First-principles data

Within HSE, BaMg3O4 (space group Pm-3m) (remark: doubtful: the cell and its end members may not have kept one structure) is found to have an enthalpy of mixing ΔH_mix from the Fm-3m end members MgO and BaO of 691.4 meV per atom. Ba3 Mg1 O4 (space group Pm-3m) was studied in r²SCAN (remark: doubtful: the cell and its end members may not have kept one structure), where its enthalpy of mixing ΔH_mix from the Fm-3m end members MgO and BaO equals 406.0 meV per atom. BaMgO2 (space group P4/mmm) was studied in r²SCAN+D4 (remark: doubtful: the cell and its end members may not have kept one structure), where its enthalpy of mixing ΔH_mix from the Fm-3m end members MgO and BaO equals 701.2 meV per atom.